band alignment in G0W0 (on r2SCAN's bands) predicts that the (001) surface of HoSbO4 (P-1) (remark: 4f levels left out) has a G0W0 ionization potential of 7.47 eV and an EA (G0W0, most stable surface) of 2.49 eV.
G0W0@r2SCAN, with the vacuum from r2SCAN predicts that a (010)-oriented surface of NaInGe$_2$N$_4$ (Pc) (against: water) has a G0W0 ionization potential of 6.20 eV and a G0W0 electron affinity of 3.37 eV.